First-principles data

| Crystal | Symmetry | Theory | Result |
|---|---|---|---|
| La$_{4}$RhTe$_{2}$Se | P2/m | r2SCAN+rVV10 | electrons per atom (filled shells, Te 5s) 1.6; band centre from the Fermi level (filled shells, Te 5s) -11.79 eV; electrons per atom (filled shells, Te 5p) 4.4; band centre from the Fermi level (filled shells, Te 5p) -3.51 eV; electrons per atom (filled shells, Se 4p) 4.5; band centre from the Fermi level (filled shells, Se 4p) -4.23 eV |
| Mg2Pd8Sb | C2/m | r2SCAN meta-GGA | bulk modulus 141 GPa |
| Sc$_{2}$Au$_{8}$Ga intermetallic | Immm | r2SCAN meta-GGA | states at Fermi level with spin-orbit coupling 0.27 per eV per atom |
| 2H-NbSe2 | P63/mmc | r2SCAN+rVV10 | mean Bader basin volume (Nb) 13.9 Å³; mean Bader basin volume (Se) 26.6 Å³ |
| LiYPt2Ge2 | P-3m1 | r2SCAN meta-GGA | electrons per atom (filled shells, Y 4d) 2.0; band centre from the Fermi level (filled shells, Y 4d) -2.76 eV; electrons per atom (filled shells, Pt 5d) 9.0; band centre from the Fermi level (filled shells, Pt 5d) -3.79 eV; electrons per atom (filled shells, Ge 4s) 1.4; band centre from the Fermi level (filled shells, Ge 4s) -9.25 eV |
| MoNiAu2 | P4mm | r2SCAN meta-GGA | interband ε2 (3 eV) 17; interband ε2 (5 eV) 7.4 |
| TaTeBr9 | P21/m | r2SCAN+rVV10 | electron effective mass 2.00 electron masses |
| Cs$_{2}$NaBi intermetallic | P6$_{3}$/mmc | r2SCAN+rVV10 | electron effective mass 0.16 electron masses |
| gadolinium scandate (GdScO$_{3}$) | Imma | r2SCAN meta-GGA | electrons per atom (filled shells, Gd 5d) 1.2; band centre from the valence band top (filled shells, Gd 5d) -2.52 eV; electrons per atom (filled shells, Gd 4f) 7.1; band centre from the valence band top (filled shells, Gd 4f) -2.76 eV; electrons per atom (filled shells, Sc 3d) 1.2; band centre from the valence band top (filled shells, Sc 3d) -2.58 eV |
| Hf$_{2}$Ni$_{3}$Au intermetallic | P4mm | r2SCAN meta-GGA | unscreened plasma energy of free electrons 4.07 eV; least unscreened plasma energy over polarisations 3.13 eV; lowest plasmon 11.77 eV; sunlight absorbed by an opaque piece 52 %; daylight through a 10 nm film 31 %; width of hyperbolic range 0.00 eV |
| Ca$_{2}$Au$_{12}$Zn$_{5}$ intermetallic | R-3m | r2SCAN meta-GGA | colour CIELAB (L*) 90; colour CIELAB (a*) -2; colour CIELAB (b*) 11; colour CIELAB (C*) 12 |
| hafnium silver silicide Hf$_{4}$AgSi$_{4}$ | C2/m | r2SCAN meta-GGA | mean interband ε2 from 800 to 2500 nm 29 |
| C4H17N8O4PS2 | P-1 | r2SCAN+rVV10 | energy above hull 73 meV/atom; cohesive energy 4.15 eV/atom; density 1.69 g/cm³ |
| cesium potassium molybdenum selenide CsKMoSe$_{4}$ | P2$_{1}$/m | r2SCAN+rVV10 | nearest neighbours (Mo–Se) 2.31 Å; nearest neighbours (K–Se) 3.30 Å; nearest neighbours (Cs–Se) 3.63 Å |
| platinum zirconium bromide PtZr$_{6}$Br$_{15}$ | Im-3m | r2SCAN+rVV10 | states at the Fermi level 0.49 per eV per atom |
| HfNi$_{4}$Ru intermetallic | F-43m | r2SCAN meta-GGA | sizes of spin moments (with spin-orbit coupling, Hf) 0.16 μB; sizes of spin moments (with spin-orbit coupling, Ni) 0.51 μB; sizes of spin moments (with spin-orbit coupling, Ru) 0.87 μB; net spin moment (with spin-orbit coupling) 2.35 μB per formula unit |
| nickel rhodium selenide NiRh$_{3}$Se$_{8}$ | C2/m | r2SCAN+rVV10 | nearest neighbours (Ni–Se) 2.39 Å; nearest neighbours (Rh–Se) 2.47 Å |
| Nb$_{5}$W$_{5}$Mo$_{2}$ intermetallic | C2/m | r2SCAN meta-GGA | interband ε2 (3 eV) 22; interband ε2 (5 eV) 23 |
| Ba$_{3}$(UO$_{2}$)$_{2}$(As$_{2}$O$_{7}$)(AsO$_{4}$)$_{2}$ | C2/c | r2SCAN meta-GGA | field gradient Vzz (U) 90.3 ×10²¹ V/m²; field gradient's asymmetry (U) 0.37 |
| sodium osmium oxide Na$_{3}$OsO$_{5}$ | P3$_{1}$21 | r2SCAN meta-GGA | magnetic moment 0.00 μB per atom |
| TiGeSe$_{3}$ | Pnma | HSE06 hybrid DFT | calculated least direct gap 0.63 eV; calculated band gap with spin-orbit coupling 0.56 eV; calculated least direct gap with spin-orbit coupling 0.59 eV |
| BiInTeS2 | P21/m | r2SCAN+rVV10 | formation energy -0.45 eV per atom |
| strontium copper platinum oxide Sr$_{2}$CuPtO$_{6}$ | I4/m | r2SCAN meta-GGA | sizes of spin moments (with spin-orbit coupling, Cu) 0.80 μB; sizes of spin moments (with spin-orbit coupling, Pt) 0.42 μB; sizes of spin moments (with spin-orbit coupling, O) 0.21 μB; net spin moment (with spin-orbit coupling) 2.72 μB per formula unit |
| NbRhGa intermetallic | P-6m2 | r2SCAN meta-GGA | colour CIELAB (L*) 81; colour CIELAB (a*) 1; colour CIELAB (b*) 1; colour CIELAB (C*) 1 |